When the etch step (*N)2(*NH)Si(NH2) + HF(g) + NH3(g) → (*N)(*NH)SiF(NH2) + *NH + NH3(g) (HF breaking the Si-N back bond (to *N), with NH3 as the proton's relay) on β-Si3N4(0001) with a NH2 coverage of 6.0 nm⁻² and a NH coverage of 6.0 nm⁻² (A = 1.50 nm² per surface cell) is calculated with HSE06-D3(BJ)//r²SCAN+rVV10 (remark: not checked against measurements), the reaction energy (from the separated reactants to the separated products) is 0.71 eV, the reaction energy (from the separated reactants to the separated products, at the best site found) is -0.21 eV and the reaction energy (from the separated reactants to the adsorbed products, before desorption) is 0.41 eV.
When the reaction AlMe2* → AlMe* + Me* (further dissociation; following AlMe3 → AlMe2* + Me*; the grafted Al is bonded to two O of the surface) on clean monoclinic HfO2(-111) (lateral cell size 1.31 nm²) is calculated with r²SCAN+rVV10 (remark: not checked against measurements), the reaction energy is 0.83 eV and the reaction energy (to the product, at the best site found) is 0.70 eV.
We ran optB88-vdW//rev-vdW-DF2 on the elementary step cyclo[C(CH2O)CHCHCHCH]* → cyclo[C(CH2)CHCHCHCH]* + O* on the Pt(111) surface (remark: not checked against measurements) and found that its reaction energy (each species adsorbed separately) is -0.42 eV.
When the reaction Al(N(CH3)2)Cl* → AlCl* + N(CH3)2* on Al/Ru-terminated RuAl(110) is calculated with rev-vdW-DF2 (remark: this method puts whole depositions too far uphill), the reaction energy (each species adsorbed separately) is 0.28 eV.
When the reaction Hf(NH2)(Cp)* → HfCp(NH)* + H* on Hf/N-terminated HfN(100) is calculated with RPBE//rev-vdW-DF2 (remark: this method puts whole depositions too far uphill), the reaction energy (each species adsorbed separately) is -0.35 eV.
We ran rev-vdW-DF2 on Si3H8* dissociating to SiH3SiH2* + SiH3* on Ni/Si-terminated NiSi(111) carrying 0.6 preadsorbed iPr-dad per square nanometre (1.54 nm² cell, iPr-dad: 1,4-diisopropyl-1,4-diazabutadiene) (remark: not checked against measurements; an adsorbed state may be short-lived) and found that its reaction energy (each species adsorbed separately) is -1.47 eV.
We ran HSE06-D3(BJ)//r²SCAN+rVV10 on the etch step (*CH2)2(*O)SiF + CH3F(g) → (*CH2)2SiF2 + *OCH3 (CH3F breaking the Si-O back bond; CH2 in place of two of the site's O neighbours) on OH-terminated SiO2(101) (α-cristobalite, single silanols, 4.9 OH nm⁻²) (1.63 nm² slab model) (remark: not checked against measurements) and found that its reaction energy (from the separated reactants to the product) is 0.60 eV.
We ran RPBE//rev-vdW-DF2 on the reaction SiH2I2* → SiH2I* + I* on Si-terminated NiSi2(111) precovered with 1.7 PF3 per nm² (lateral cell area: 1.15 nm²) (remark: not checked against measurements; an adsorbed state may be short-lived) and found that its reaction energy (each species adsorbed separately) is -1.22 eV.
When the etch step *WBr4 + *Br → WBr5(g) (the W is an adatom, and takes Br from the terrace) on W(110) with its terrace covered by 0.9 Br per nm² (A = 1.13 nm² per surface cell) is calculated with RPBE//r²SCAN+rVV10 (remark: not checked against measurements; its electronic state is in doubt), the reaction energy (to the adsorbed product in its lowest form found) is 1.00 eV.
When AlH3I* → AlH3* + I* on Al/Cu-terminated η2-CuAl(001) (axes b < c < a) is calculated with rev-vdW-DF2 (remark: this method puts whole depositions too far uphill), the reaction energy (each species adsorbed separately) is -0.01 eV.
We ran rev-vdW-DF2 on the Langmuir–Hinshelwood step cyclo[CCH(O)CH2CH2CCHCH2CH2](a) + O(a) → cyclo[CCCH2CH2CCH(O)CH2CH2](a) + OH(a) over Ir(100) (remark: not checked against measurements) and found that its reaction energy (each species adsorbed separately) is -0.50 eV.
When the reaction TiCpNCl3* → TiCpCl3* + N* on N/Ti-terminated TiN(100) is calculated with RPBE//rev-vdW-DF2 (remark: this method puts whole depositions too far uphill; an adsorbed state has a lower form, perhaps behind a barrier), the reaction energy (each species adsorbed separately) is 2.14 eV.
When the etch step (*Ge)(*GeH)GeCl2 → the surface without it + GeCl2(g) (GeCl2 leaving; once the site has reacted with 1 HCl) on H-terminated Ge(110) (one H per surface Ge atom) (1.36 nm² slab model) is calculated with rev-vdW-DF2//r²SCAN+rVV10 (remark: not checked against measurements), the reaction energy (to the adsorbed products, before desorption) is -0.03 eV.
We ran HSE06-D3(BJ)//r²SCAN+rVV10 on the etch step *GeF + HF(g) → *GeF-F + H (on 1 O) (HF splitting its H-F bond) on fluorinated rutile-phase GeO2(110) carrying 5.6 on-top F and 5.6 bridging F per nm² (1.07 nm² slab model) (remark: not checked against measurements; other bonds change too; sensitive to the slab's thickness) and found that its reaction energy (from the separated reactants to the product) is 1.26 eV.
We ran r²SCAN+rVV10 on the reaction O-H* + O-SiH(NMe2)2* → (O)2SiH(NMe2)* + HNMe2 (later ligand exchange; following O-H* + SiH(NMe2)3 → O-SiH(NMe2)2* + HNMe2; the grafted Si is bonded to one O of the surface) on hydroxyl-terminated α-Al2O3(0001), 15.3 bridging OH per nm² (lateral cell area of 1.37 nm²) (remark: not checked against measurements; other bonds change too) and found that its reaction energy (to the separated products) is 0.65 eV.
We ran r²SCAN+rVV10 on the reaction Si-Si + H2 → Si-H + H-Si of one molecule with one Si-Si bond in amorphous SiOₓ with x = 1.75 (modelled as Si40O70) (at one 2.37 Å bond picked for a low transition state and for a low product, with the attacked Si bonded to 3 O and 1 Si, and the leaving Si to 3 O and 1 Si at angles of 107°, 110° and 112° to the bond) (remark: this method missed its lab check on reaction energies; the glass is a bond-switching model) and found that its reaction energy (from the free gas and the empty glass, negative if favourable) is -0.14 eV.